DFT results

When CsRbSnI₆ [I4̄m2, tetragonal] is calculated with DFT (PBEsol) (remark: doubtful: the cell may not be fully relaxed), the average volume per atom is 42 A^3/atom.
When Sr2Ag2PSb [P-6m2] (at 1.5 GPa) is calculated with DFT (PBEsol), the calculated E_gap is 0.0 eV.
We ran DFT (r2SCAN) on TiNiAl₆ [C2, monoclinic] (under uniaxial strain of -0.8% in the [100] direction) and found that its average volume per atom is 15 A^3/atom.
We ran DFT (PBEsol) on CsLuZnF6 [P312] (on the lattice of CsScZnF6) and found that its elastic constant C33 is 49.00 GPa, its elastic constant C44 is 14.18 GPa, its polycrystalline Poisson's ratio ν (Hill average) is 0.377, its isotropic aggregate VP is 3.436 km/s, its polycrystalline transverse sound velocity is 1.527 km/s and its Debye characteristic temperature from elastic data is 194.2 K.